{"formula": "wurtzite-type Al0.75Sc0.25N doped with magnesium on 4.17% of the cation sites and oxygen on 4.17% of the anion sites", "case": "zero external stress, single Al34Sc12Mg2N46O2 SQS cell, concerted ferroelectric switching via layered hexagonal geometry", "xc": "r²SCAN+rVV10", "remark": "not checked against measurements", "ferroelectric switching barrier [meV per formula unit]": 112.9, "end-point energy difference of the switching path (final minus initial) at fixed dopant arrangement [meV per formula unit]": 10.0}
{"formula": "Pca2₁ ZrO2 with 3.12% Ca on cation sites, compensated by vacancies on 1.56% of O sites", "case": "(001) layer under equibiaxial strain of +3%, one Zr31CaO63 special quasi-random cell, domain-wall-free switching through Pbcm with oxygen displaced across the cation layers", "xc": "HSE06 on r²SCAN+rVV10 geometries", "remark": "not checked against measurements", "ferroelectric switching barrier [meV per formula unit]": 188.6}
{"formula": "wurtzite GaN with Er on 33.3% of the cation sites", "case": "stress-free, one quasi-random Ga32Er16N48 cell, lowest unconstrained path found for polarization reversal in 48 formula units", "xc": "r²SCAN", "remark": "not checked against measurements", "ferroelectric switching barrier [meV per formula unit]": 58.6}
{"formula": "wurtzite AlN alloyed with In at 16.7% of the cation sites", "case": "stress-free, one Al40In8N48 SQS, most favourable unconstrained ferroelectric reversal path identified in a cell of 48 f.u.", "xc": "HSE06 on r²SCAN+rVV10 geometries", "remark": "not checked against measurements", "ferroelectric switching barrier [meV per formula unit]": 90.3}
{"formula": "wurtzite-type GaN with magnesium substituted on 16.7% and niobium on 8.33% of the cation sites", "case": "stress-free, one Ga36Mg8Nb4N48 SQS, most favourable unconstrained ferroelectric reversal path identified in a cell of 48 f.u.", "xc": "r²SCAN", "remark": "not checked against measurements", "ferroelectric switching barrier [meV per formula unit]": 95.6}
{"formula": "polar orthorhombic (Pca21) HfO2 with Ce on 6.25% of the cation sites", "case": "Hf30Ce2O64 SQS (one configuration), (111) film strained biaxially by -2%, collective polarization reversal with role reversal of polar and spacer layers", "xc": "r²SCAN", "remark": "not checked against measurements", "ferroelectric switching barrier [meV per formula unit]": 48.1, "end-point energy difference of the switching path (final minus initial) at fixed dopant arrangement [meV per formula unit]": 0.0, "P_s along c (ΔP/2) [μC cm⁻²]": 52.5}
{"formula": "wurtzite-type GaN with magnesium substituted on 4.17% and hafnium on 4.17% of the cation sites", "case": "stress-free, one Ga44Mg2Hf2N48 SQS, most favourable unconstrained ferroelectric reversal path identified in a cell of 48 f.u.", "xc": "LDA", "remark": "not checked against measurements", "ferroelectric switching barrier [meV per formula unit]": 114.6}
{"formula": "Pca2₁ ZrO2 with 12.5% B on cation sites, compensated by vacancies on 3.12% of O sites", "case": "fully relaxed, one Zr28B4O62 SQS, uniform shift-across (SA) switching path through Pbcm, O passing through the cation planes", "xc": "r²SCAN+rVV10", "remark": "not checked against measurements; the polar phase is strongly distorted", "ferroelectric switching barrier [meV per formula unit]": 211.8, "end-point energy difference of the switching path (final minus initial) at fixed dopant arrangement [meV per formula unit]": -4.6, "P_s along c (ΔP/2) [μC cm⁻²]": 79.4}
{"formula": "wurtzite AlN alloyed with Sc at 25% of the cation sites", "case": "(0001) film, ε_xx = ε_yy = 0%, single SQS cell (Al36Sc12N48), lowest unconstrained switching pathway found, 48 f.u. switched", "xc": "HSE06 on r²SCAN+rVV10 geometries", "remark": "not checked against measurements", "ferroelectric switching barrier [meV per formula unit]": 73.9}
{"formula": "polar orthorhombic (Pca21) Hf0.5Zr0.5O2 with Sn on 6.25% of the cation sites", "case": "fully relaxed, one Hf15Zr15Sn2O64 SQS, uniform shift-across (SA) switching path through Pbcm, O passing through the cation planes", "xc": "r²SCAN+rVV10", "remark": "not checked against measurements", "ferroelectric switching barrier [meV per formula unit]": 147.9, "end-point energy difference of the switching path (final minus initial) at fixed dopant arrangement [meV per formula unit]": 0.6, "P_s along c (ΔP/2) [μC cm⁻²]": 69.0}
{"formula": "polar orthorhombic Hf0.5Zr0.5O2 (space group Pca2_1) with 12.5% of the cations replaced by V and 6.25% of the anions replaced by N", "case": "stress-free, one Hf14Zr14V4O60N4 SQS, most favourable unconstrained ferroelectric reversal path identified in a cell of 32 f.u.", "xc": "r²SCAN", "remark": "not checked against measurements", "ferroelectric switching barrier [meV per formula unit]": 47.3}
{"formula": "polar orthorhombic (Pca21) ZrO2 with Bi on 18.8% of the cation sites and compensating vacancies on 4.69% of the O sites", "case": "stress-free, one quasi-random Zr26Bi6O61 cell, uniform polarization reversal with oxygen crossing the cation planes, through Pbcm", "xc": "GGA-PBEsol", "remark": "not checked against measurements; a more distorted form of the stress-free polar phase is lower", "ferroelectric switching barrier [meV per formula unit]": 146.5, "end-point energy difference of the switching path (final minus initial) at fixed dopant arrangement [meV per formula unit]": 44.4, "P_s along c (ΔP/2) [μC cm⁻²]": 67.4}
{"formula": "wurtzite GaN alloyed with Yb at 8.33% of the cation sites", "case": "stress-free, one Ga44Yb4N48 SQS, most favourable unconstrained ferroelectric reversal path identified in a cell of 48 f.u.", "xc": "GGA-PBEsol", "remark": "not checked against measurements", "ferroelectric switching barrier [meV per formula unit]": 97.4}
{"formula": "polar orthorhombic (space group No. 29) ZrO2 co-substituted with Y (6.25% of cation sites) and Ce (3.12% of cation sites) plus compensating O-site vacancies (1.56% of O sites)", "case": "stress-free, one Zr29Y2CeO63 SQS, most favourable unconstrained ferroelectric reversal path identified in a cell of 32 f.u.", "xc": "LDA", "remark": "not checked against measurements", "ferroelectric switching barrier [meV per formula unit]": 25.5}
{"formula": "wurtzite AlN alloyed with Gd at 8.33% of the cation sites", "case": "film orientation (0001), biaxial strain -2%, one Al44Gd4N48 SQS, switching path: uniform, via layered hexagonal", "xc": "LDA", "remark": "not checked against measurements", "ferroelectric switching barrier [meV per formula unit]": 558.3, "end-point energy difference of the switching path (final minus initial) at fixed dopant arrangement [meV per formula unit]": 0.7}
{"formula": "wurtzite Al0.75Sc0.25N with germanium substituted on 6.25% of cation sites and a compensating cation-vacancy concentration of 2.08% of cation sites", "case": "stress-free, one Al32Sc12Ge3N48 SQS, most favourable unconstrained ferroelectric reversal path identified in a cell of 48 f.u.", "xc": "LDA", "remark": "not checked against measurements", "ferroelectric switching barrier [meV per formula unit]": 66.7}
{"formula": "Pca2₁ HfO2 with 6.25% Ca on cation sites, compensated by vacancies on 3.12% of O sites", "case": "fully relaxed, one Hf30Ca2O62 SQS, uniform shift-across (SA) switching path through Pbcm, O passing through the cation planes", "xc": "r²SCAN", "remark": "not checked against measurements", "ferroelectric switching barrier [meV per formula unit]": 164.2, "end-point energy difference of the switching path (final minus initial) at fixed dopant arrangement [meV per formula unit]": 0.0, "P_s along c (ΔP/2) [μC cm⁻²]": 65.6}
{"formula": "polar orthorhombic (Pca21) HfO2 with Sn on 6.25% of the cation sites", "case": "zero stress, single Hf30Sn2O64 SQS, homogeneous polarization switching via the tetragonal phase", "xc": "HSE06 on r²SCAN+rVV10 geometries", "remark": "not checked against measurements", "ferroelectric switching barrier [meV per formula unit]": 76.7}
{"formula": "polar orthorhombic ZrO2 (space group Pca2_1) with 6.25% of the cations replaced by Al and 3.12% of the anions replaced by F", "case": "fully relaxed, one Zr30Al2O62F2 SQS, uniform shift-across (SA) switching path through Pbcm, O passing through the cation planes", "xc": "LDA", "remark": "not checked against measurements", "ferroelectric switching barrier [meV per formula unit]": 119.0, "end-point energy difference of the switching path (final minus initial) at fixed dopant arrangement [meV per formula unit]": 6.1, "P_s along c (ΔP/2) [μC cm⁻²]": 70.2}
{"formula": "wurtzite Al0.67Sc0.33N with B on 8.33% of the cation sites", "case": "(0001) film at -2% biaxial strain, one quasi-random Al28Sc16B4N48 cell, lowest unconstrained path found for polarization reversal in 48 formula units", "xc": "GGA-PBEsol", "remark": "not checked against measurements", "ferroelectric switching barrier [meV per formula unit]": 45.3}
{"formula": "polar orthorhombic Hf0.5Zr0.5O2 (space group Pca2_1) with 12.5% of the cations replaced by In and 12.5% by Ta", "case": "stress-free, one SQS (Hf12Zr12In4Ta4O64), homogeneous switching, polar layers become spacers and spacers become polar", "xc": "HSE06 on r²SCAN+rVV10 geometries", "remark": "not checked against measurements; may be too low, as this method's own top may lie elsewhere", "ferroelectric switching barrier [meV per formula unit]": 19.8}
{"formula": "wurtzite Al0.67Sc0.33N alloyed with In at 8.33% of the cation sites", "case": "stress-free, one Al28Sc16In4N48 SQS, most favourable unconstrained ferroelectric reversal path identified in a cell of 48 f.u.", "xc": "GGA-PBEsol", "remark": "not checked against measurements", "ferroelectric switching barrier [meV per formula unit]": 63.0}
{"formula": "polar orthorhombic (Pca21) Hf0.5Zr0.5O2 with Ce on 9.38% of the cation sites", "case": "zero stress, single Zr15Hf14Ce3O64 SQS, homogeneous polarization switching via the tetragonal phase", "xc": "GGA-PBEsol", "remark": "not checked against measurements", "ferroelectric switching barrier [meV per formula unit]": 39.5, "end-point energy difference of the switching path (final minus initial) at fixed dopant arrangement [meV per formula unit]": 3.0, "P_s along c (ΔP/2) [μC cm⁻²]": 50.1}
{"formula": "polar orthorhombic (Pca21) HfO2", "case": "(011) film at -1% biaxial strain, uniform polarization reversal through the tetragonal structure", "xc": "r²SCAN+rVV10", "remark": "not checked against measurements", "ferroelectric switching barrier [meV per formula unit]": 83.3, "P_s along c (ΔP/2) [μC cm⁻²]": 56.1, "out-of-plane component of the spontaneous polarization (P_s) [μC cm⁻²]": 40.0}